Computed values

The (102) face of orthorhombic CuAlTeS (space group I2_12_12_1, orthorhombic) was studied in r2SCAN meta-GGA, where its surface energy per unit area equals 0.4 J/m2.
Within HSE06 hybrid DFT, beta-strontium orthosilicate (space group P2_1/c, monoclinic) is found to have a minimum vertical separation between the two lowest conduction bands near the CBM (HSE06, up to 5 eV) of 1.03 eV.
The (111) surface of Hf3Zr2Si4 (space group P41212) was studied in r2SCAN meta-GGA, where its surface energy per unit area equals 2.2 J/m2.
MgPt3 (space group Pm-3m) was studied in r2SCAN meta-GGA, where its compression modulus equals 205 GPa.
Within r2SCAN meta-GGA, interstitial C in VMoC (space group P3m1) is found to have a binding energy of a single interstitial C atom of -0.37 eV, a lattice volume expansion due to a single carbon interstitial of 4.4 Å^3 and a change in total magnetization of the cell upon insertion of one C atom of 0.00 μ_B.
triclinic Ba7La16Cu4CoPt4O40 (space group P1, triclinic) was studied in HSE06 hybrid DFT, where its calculated density equals 7.32 g/cm3 and its formation energy with respect to competing phases equals 43 meV/atom.
Within r2SCANh, orthorhombic Ag2GeSeS2 (space group Cmc2_1, orthorhombic) is found to have a magnetic moment per atom of 0.0 μB/atom.
Within r2SCAN+rVV10, Sm2O3 (space group Immm) (remark: 4f moments left out) is found to have a magnetic moment per atom of 0.0 μB/atom.